Simulation summary

compound; symmetry; theory; bulk elastic modulus [GPa]
Ca2RuH6; Fm-3m; LDA; 66
Li2Al2SeS3; C2; PET-MAD-S 1.6 (machine-learned potential); 45
CaIrAu; Imma; PET-OMat-S (machine-learned potential); 114
YSO; Cmce; MACE-MPA-0 (machine-learned potential); 98
Mg2CdZn2S5; I-4m2; MACE-MPA-0 (machine-learned potential); 60
CoNi3; P4/mmm; MEAM (force field); 198
ScCoGe; P-62m; MACE-MPA-0 (machine-learned potential); 128
ZnCdSn2As4; P1; MACE-MPA-0 (machine-learned potential); 54